DFT results

* 3-atom Mn cluster on the TiN(111) surface terminated with a monolayer of NH substituting for the next N layer, putative global minimum, unreacted with the surface: r²SCAN+rVV10 (remark: this method missed its lab check; rests on an intact structure that is metastable against reacting with the surface; its magnetic state differs between methods; an idealized termination) binding energy per atom relative to isolated adatoms (positive = bound) 0.08 eV, reaction energy for cluster(N) → cluster(N−1) + isolated adatom, all adsorbed 0.07 eV, per-atom atomization energy of the supported cluster, to free atoms and the bare surface 2.36 eV
* a 2-atom Pd cluster on Si(111), with one H on each top Si atom, lowest form found, including any reaction with the surface: HSE06+D3(BJ)//r²SCAN+rVV10 (remark: the same calculation in r2SCAN+rVV10 missed its lab check; it reacts with the surface, and a lower structure may well be missing) binding energy per atom relative to isolated adatoms (positive = bound) 0.07 eV, per-atom atomization energy of the supported cluster, to free atoms and the bare surface 3.11 eV